Calculated properties

CaRh2Sn2(101) surface (P4/nmm), outermost layer half a layer of Ca, subsurface RhSn by r2SCAN -> surface energy γ 1.10 J/m²
PrIrIn5 (P4/mmm), (100) surface, ending in half a plane of In over PrIrIn2 by r2SCAN -> surface energy γ 1.01 J/m²
CaGe(001) surface (Cmcm), outermost layer CaGe, subsurface CaGe by r2SCAN -> surface energy γ 0.70 J/m²
BaInAlF6 (P3m1), (11-20) surface, ending in 2 F over BaInAlF2 by r2SCAN -> surface energy γ 0.35 J/m²